First-principles data

crystal	space group	case	functional	remark	result
CoPdAu2In	P3m1	neutral Co-on-Au antisite (8-fold site), 30-atom cell	r²SCAN	-	N(E) within ~0.4 eV of EF 0.478 states/eV per atom; electron spin polarization in an energy window around EF -2.84 %; total magnetic moment per cell 2.102 μ_B; largest single-site spin moment (m_max) 2.144 μ_B
Cd2Zn25	P1	intermediate pair	HSE06	-	N(E) within ~0.4 eV of EF 0.182 states/eV per atom
BaYCuNiO5	P4mm	-	PBEsol	-	N(E) within ~0.4 eV of EF 0.399 states/eV per atom
HfTe	P4/nmm	-	LDA	-	N(E) within ~0.4 eV of EF 0.679 states/eV per atom
InSr3O	Pm-3m	-	HSEsol	doubtful: the cells may be in different spin or electronic states, so their differences needn't come from the stated change	N(E) within ~0.4 eV of EF 0.562 states/eV per atom
Ti3Fe8Al	R3m	neutral Ti vacancy (next to 12 Fe and 4 Ti), 36-atom cell	r²SCAN	doubtful: the average over energy may be far from the value at the Fermi level itself, and can even change the other way	N(E) within ~0.4 eV of EF 0.591 states/eV per atom
Y8SbTe4Se3	R-3m	neutral C_i, supercell of 32 atoms	r²SCAN	-	N(E) within ~0.4 eV of EF 0.360 states/eV per atom
Ga2Cu3Mg	P6_3/mmc	Sn_Mg, 1 of 6 replaced	HSE06	-	N(E) within ~0.4 eV of EF 0.258 states/eV per atom
PbSnRh6	Cmmm	-	LDA (VWN)	-	N(E) within ~0.4 eV of EF 1.128 states/eV per atom
InGa2N2As	Imm2	neutral Ga vacancy (next to 2 N), 30-atom cell	HSE06	-	N(E) within ~0.4 eV of EF 0.076 states/eV per atom
Ga2Cu5Au	I4/mmm	neutral Au_Cu (next to 2 Au, 6 Cu and 4 Ga), supercell of 32 atoms	HSE06	-	N(E) within ~0.4 eV of EF 0.238 states/eV per atom
VMnSe3	Pm	-	mBEEF	-	N(E) within ~0.4 eV of EF 0.444 states/eV per atom; largest single-site spin moment (m_max) 3.835 μ_B
NbMo5	C2/m	W substituting for Nb, 1 in 6	r²SCAN	-	N(E) within ~0.4 eV of EF 0.531 states/eV per atom
Al8Si	I4/mmm	Cd_Al (next to 10 Al and 2 Si), 1 of 64 replaced	HSEsol	-	N(E) within ~0.4 eV of EF 0.360 states/eV per atom
CuSrTeO6	P312	neutral Sr_i, supercell of 27 atoms	r2SCAN+D3(BJ)	-	N(E) within ~0.4 eV of EF 0.123 states/eV per atom; electron spin polarization in an energy window around EF 95.35 %; total magnetic moment per cell 5 μ_B; largest single-site spin moment (m_max) 0.990 μ_B
Ni2PdPtSi2	P4mm	-	MGGAC	-	N(E) within ~0.4 eV of EF 0.180 states/eV per atom